Simulation summary

When the band of the Si-O stretch of OH bonded to Si (the lower in wavenumber of 2 such; one mode per cell) at the reacting site before the step O-H* + O-Hf(NEtMe)3* → (O)2Hf(NEtMe)2* + HNEtMe (earlier: Hf(NEtMe)4 binds at O-H and loses NEtMe as HNEtMe) on amorphous SiO2 with 4.1 OH per nm² (1.5 nm² cell) is calculated with rev-vdW-DF2 (remark: such values missed their lab check in r2SCAN+rVV10; one small patch, and a learned potential made the glass; less sure, as it couples to atoms that were held), the harmonic normal-mode frequency is 884 1/cm.